Simulation summary

TiAl3N4 (I4/mmm), neutral N vacancy (next to 5 Al and 1 Ti), 40-atom cell, from the pure elements
functional: PET-OMat-S (machine-learned potential)
energy of formation: 4.06 eV

ZrTi3C3N (R3m), v_Ti[0] (site 3 of 3), 32-atom supercell, elemental reference states
functional: DFT-r2SCAN
energy of formation: 7.10 eV

intermetallic TaNi6In (P4/mmm), In_Ta[0], 32-atom supercell, elemental reference states
functional: PET-OMat-S (machine-learned potential)
energy of formation: 1.41 eV

intermetallic Y4RuPt3 (P4/mmm), Ru_Y[0] (14-fold site), 32-atom supercell, elemental reference states
functional: SevenNet-l3i5 (machine-learned potential)
energy of formation: 2.76 eV

Ba3Sc2O7 (barium scandium oxide) (I4/mmm), Li_i[0], 60-atom supercell, elemental reference states
functional: AM05
remark: doubtful: it includes the strain energy of another functional's geometry
energy of formation: -2.02 eV

ThTa2O7 (thorium tantalum oxide) (P-1), v_O[0] (site 7 of 7), 40-atom supercell, elemental reference states
functional: BEEF-vdW
remark: doubtful: it includes the strain energy of another functional's geometry
energy of formation: 5.10 eV

intermetallic ZrPd6Zn (P4/mmm), v_Zr[0], 32-atom supercell, elemental reference states
functional: PET-MAD-S 1.6 (machine-learned potential)
energy of formation: 4.86 eV

Sc5Pd2As (Fmmm), neutral Sc interstitial, 32-atom cell, from the pure elements
functional: r²SCAN+SOC
remark: doubtful: it includes the strain energy of another functional's geometry
energy of formation: 3.07 eV